First-principles data

| compound | symmetry | theory | remark | hole mass (harmonic mean over directions) [m_e] | energy relative to the P2/m order [meV/atom] |
|---|---|---|---|---|---|
| Mg2HfTiN4 | P1, #1 | DFT-r2SCAN | doubtful: the cells may differ in a second way, such as a distortion that only some of them made, so their differences needn't come from the stated change | 1.427 | -4.981 |